Simulation summary

Compound & Space group & System & Method & Lowest zone-center optical phonon frequency (negative if imaginary) [1/cm] \\
\hline
rhombohedral MgCdO$_{2}$ & R3m, No. 160 & at a pressure of 8 GPa & PBEsol & 63.54 \\
trigonal RbNaZn$_{2}$P$_{2}$ & P$\bar{3}$m1, No. 164 & - & PET-OMat-S (machine-learned potential) & 57.83 \\